First-principles data

Within DD-RSH-CAM, interstitial B in alpha-quartz GeO2 (P3121) is found to have a closest boron–oxygen distance, charge state +3 of 1.32 Å, a closest boron–oxygen distance, charge state +1 of 1.32 Å and a closest boron–oxygen distance, charge state -1 of 1.30 Å.
Within DD-RSH-CAM, interstitial B in cubic Y2O3 (Ia-3) is found to have a closest boron–oxygen distance, charge state +3 of 1.36 Å, a closest boron–oxygen distance, charge state +2 of 1.35 Å, a closest boron–oxygen distance, charge state +1 of 1.39 Å, a closest boron–oxygen distance, charge state 0 of 1.48 Å and a closest boron–oxygen distance, charge state -1 of 1.56 Å.
The point defect B_O in periclase (MgO) was studied in HSE06 hybrid DFT, where its closest boron–oxygen distance, charge state +5 equals 1.36 Å, its B dopant offset from the lattice site at q = +5 equals 2.11 Å, its closest boron–oxygen distance, charge state +4 equals 1.42 Å, its B dopant offset from the lattice site at q = +4 equals 1.98 Å, its closest boron–oxygen distance, charge state +3 equals 1.51 Å and its B dopant offset from the lattice site at q = +3 equals 1.83 Å.
B on O's site in tetragonal BaTiO3 (P4mm) (on the 1b site with 2 Ti neighbours at a mean 2.05 Å) was studied in HSE06 hybrid DFT (remark: the perfect host is probably unstable at 0 K; this charge state isn't settled), where its closest boron–oxygen distance, charge state +5 equals 1.37 Å and its B dopant offset from the lattice site at q = +5 equals 2.45 Å.
The point defect B_Sr in cubic SrTiO3 was studied in HSE06 hybrid DFT, where its closest boron–oxygen distance, charge state +1 equals 1.37 Å and its B dopant offset from the lattice site at q = +1 equals 1.67 Å.
The point defect B_O in anatase TiO2 (No. 141) was studied in DD-RSH-CAM (remark: this charge state isn't settled), where its closest boron–oxygen distance, charge state +5 equals 1.36 Å, its B dopant offset from the lattice site at q = +5 equals 2.31 Å, its closest boron–oxygen distance, charge state +4 equals 1.36 Å and its B dopant offset from the lattice site at q = +4 equals 2.31 Å.
Within DD-RSH-CAM, the point defect B_Hf in tetragonal HfO2 (remark: this charge state isn't settled) is found to have a closest boron–oxygen distance, charge state +3 of 1.35 Å, a B dopant offset from the lattice site at q = +3 of 1.28 Å, a closest boron–oxygen distance, charge state +2 of 1.39 Å, a B dopant offset from the lattice site at q = +2 of 1.24 Å, a closest boron–oxygen distance, charge state -1 of 1.35 Å and a B dopant offset from the lattice site at q = -1 of 1.35 Å.
Within HSE06 hybrid DFT, the point defect B_N in orthorhombic Si2ON2 (No. 36) is found to have a closest boron–oxygen distance, charge state +4 of 1.36 Å, a B dopant offset from the lattice site at q = +4 of 1.70 Å, a closest boron–nitrogen distance, charge state +2 of 1.45 Å, a B dopant offset from the lattice site at q = +2 of 0.53 Å, a closest boron–silicon distance, charge state 0 of 1.90 Å and a B dopant offset from the lattice site at q = 0 of 0.17 Å.
The point defect B_i in α-Al2O3 was studied in r2SCAN meta-GGA (remark: this charge state isn't settled), where its closest boron–oxygen distance, charge state +3 equals 1.39 Å, its closest boron–oxygen distance, charge state -2 equals 1.45 Å and its closest boron–oxygen distance, charge state -3 equals 1.52 Å.
B on O's site in HfZrO4 (P-1) (an ordered alloy, on the 2i site with 1 Hf + 2 Zr + 1 O neighbours at a mean 2.20 Å) was studied in DD-RSH-CAM, where its closest boron–oxygen distance, charge state -1 equals 1.53 Å, its B dopant offset from the lattice site at q = -1 equals 1.23 Å, its closest boron–zirconium distance, charge state -3 equals 2.15 Å and its B dopant offset from the lattice site at q = -3 equals 0.92 Å.
Within r2SCAN meta-GGA, B on In's site in bixbyite In2O3 (Ia-3) (on the 24d site with 6 O neighbours at a mean 2.19 Å) is found to have a closest boron–oxygen distance, charge state +4 of 1.39 Å, a B dopant offset from the lattice site at q = +4 of 1.02 Å, a closest boron–oxygen distance, charge state +3 of 1.43 Å, a B dopant offset from the lattice site at q = +3 of 0.86 Å, a closest boron–oxygen distance, charge state +2 of 1.45 Å and a B dopant offset from the lattice site at q = +2 of 0.81 Å.
Within HSE06 hybrid DFT, the point defect B_O in wurtzite BeO (remark: this charge state isn't settled) is found to have a closest boron–oxygen distance, charge state +5 of 1.44 Å, a B dopant offset from the lattice site at q = +5 of 2.58 Å, a closest boron–oxygen distance, charge state +3 of 1.45 Å, a B dopant offset from the lattice site at q = +3 of 1.05 Å, a closest boron–oxygen distance, charge state +2 of 1.41 Å and a B dopant offset from the lattice site at q = +2 of 0.72 Å.
Within r2SCAN meta-GGA, the point defect B_i in ferroelectric LiTaO3 (No. 161) is found to have a closest boron–oxygen distance, charge state +3 of 1.36 Å, a closest boron–oxygen distance, charge state +1 of 1.49 Å and a closest boron–oxygen distance, charge state -1 of 1.40 Å.
Interstitial B in ZnInGaO4 (R3m) was studied in HSE06 hybrid DFT (remark: this charge state isn't settled), where its closest boron–oxygen distance, charge state +3 equals 1.37 Å.
The point defect B_Hf in tetragonal HfSiO4 (No. 141) was studied in r2SCAN meta-GGA, where its closest boron–oxygen distance, charge state -1 equals 1.38 Å and its B dopant offset from the lattice site at q = -1 equals 1.41 Å.
Within DD-RSH-CAM, a substitutional B impurity at the Dy site in cubic Dy₂O₃ (substitutional site 8a, coordination number 6 with O ligands, mean bond length at the site 2.28 Å) (remark: this charge state isn't settled) is found to have a closest boron–oxygen distance, charge state +4 of 1.38 Å, a B dopant offset from the lattice site at q = +4 of 1.14 Å, a closest boron–oxygen distance, charge state +3 of 1.38 Å, a B dopant offset from the lattice site at q = +3 of 1.20 Å, a closest boron–oxygen distance, charge state +1 of 1.38 Å and a B dopant offset from the lattice site at q = +1 of 1.21 Å.